LDA run on ordered Si3.5Ge1.5C2 (space group No. 160), at 1.5 GPa finished: average DOS within approximately ±0.4 eV of the Fermi level = 0.231 states/eV per atom
LDA run on TaPO (space group No. 14) finished: average DOS within approximately ±0.4 eV of the Fermi level = 0.363 states/eV per atom
PBEsol run on LaIr3GeSi (space group No. 191), -1.5% biaxial strain in the (0001) plane (remark: doubtful) finished: average DOS within approximately ±0.4 eV of the Fermi level = 0.302 states/eV per atom
PBE+D3(BJ) run on I (space group Fmmm), at 2 GPa finished: average DOS within approximately ±0.4 eV of the Fermi level = 0.512 states/eV per atom, maximum zone-centre phonon frequency ω_max of the modelled cell = 172.4 1/cm
r2SCAN+rVV10 run on Hf3NbS8 (space group No. 10), +3% uniaxial strain along [010] (remark: doubtful) finished: average DOS within approximately ±0.4 eV of the Fermi level = 0.255 states/eV per atom
LAK run on CdCoO2 (space group No. 115) (remark: doubtful) finished: average DOS within approximately ±0.4 eV of the Fermi level = 0.198 states/eV per atom
r²SCAN run on ordered Hf0.125Ti0.875Si (space group No. 6), -0.8% uniaxial strain along [100] finished: average DOS within approximately ±0.4 eV of the Fermi level = 0.353 states/eV per atom, energy relative to the unstrained structure = 0.841 meV atom⁻¹, σ_uniaxial (tensile > 0) = -2.251 GPa
r²SCAN run on Ge2Au2Te5 (space group No. 156) finished: average DOS within approximately ±0.4 eV of the Fermi level = 0.509 states/eV per atom
PBEsol run on Zr5CuSn3 (space group No. 193), +3% uniaxial strain along [0001], other dimensions held finished: average DOS within approximately ±0.4 eV of the Fermi level = 0.811 states/eV per atom, energy relative to the unstrained structure = 11.45 meV atom⁻¹, σ_uniaxial (tensile > 0) = 5.876 GPa
rVV10 run on Ge5C7 (space group No. 156), at 2 GPa finished: average DOS within approximately ±0.4 eV of the Fermi level = 0.147 states/eV per atom
PBE run on Sr4V3O10 (space group I4/mmm), -0.5% biaxial strain in the (001) plane finished: average DOS within approximately ±0.4 eV of the Fermi level = 0.320 states/eV per atom, DOS spin polarization near EF = 23.78 %, maximum local spin moment = 0.449 μ_B, energy relative to the unstrained structure = 0.420 meV atom⁻¹, ⟨σ∥⟩ (tension positive) = -1.354 GPa
PBEsol run on MoCrBi4 (space group C2), +2% uniaxial strain along [001] finished: average DOS within approximately ±0.4 eV of the Fermi level = 0.802 states/eV per atom, maximum local spin moment = 3.087 μ_B, energy relative to the unstrained structure = 2.728 meV atom⁻¹, σ_uniaxial (tensile > 0) = 1.824 GPa